First-principles data

Sr on Hf's site next to interstitial H in HfZrO4 (space group Pc) (polar orthorhombic phase, Hf and Zr in alternate (001) planes, charge 0, spin 1/2, about C1 symmetry, nucleus: Hf with 7 O at 2.03 to 2.25 Å, 2.09 Å from the atom with the most spin) was studied in DD-PBE0 on HSE06 geometries (remark: this charge is never the stable one; the isotropic part lacks core polarization), where its A_iso(¹⁷⁷Hf) equals -24.3 MHz and its ¹⁷⁷Hf anisotropic hyperfine parameter b (A∥ = a + 2b) equals -0.83 MHz.

Within r2SCAN+rVV10//rev-vdW-DF2, *Mo(CO)2 → *Mo(CO) + *CO on the Si-terminated (110) facet of Mo5Si3 (remark: this method puts whole depositions too far uphill) is found to have a ΔE of reaction with adsorbates at infinite separation of -0.03 eV.

An In atom (bonded to 5 O and 1 H; to 6 O without the defect; 2.00 Å from the defect) at an O vacancy holding one H (charge -1; as H on metal; the missing O was bonded to 2 In and 2 Zn; nearest metals In at 2.2 Å, In at 2.3 Å, Zn at 2.4 Å, Ga at 2.9 Å and Zn at 3.0 Å) in amorphous In-Ga-Zn oxide (In:Ga:Zn = 2:1:3) was studied in HSE06 on r2SCAN geometries (remark: such values missed their lab check, which had only other elements; a learned potential made the glass; it may ionize in a larger cell; metals trap two of the electrons, and in HSE06 such forms are almost never as stable as charge +1), where its ¹¹⁵In NQCC (C_Q) equals -179 MHz.

Within hybrid DFT (HSE06), Nb on Mo's site beside F on S's site in free-standing monolayer 2H-MoS2 (remark: not checked against measurements) is found to have an association energy (positive means attraction) for neutral pair from neutral constituents of 1.74 eV.